zincblende BAs, nitrogen interstitial defect, net charge +1 e | r2SCAN (remark: rough, as an atom is too loosely held to be harmonic) | radial force constant of the shortest N–B pair 34.9 eV/Å² | N–As stretching force constant for the 2 nearest As neighbors 11.2 eV/Å²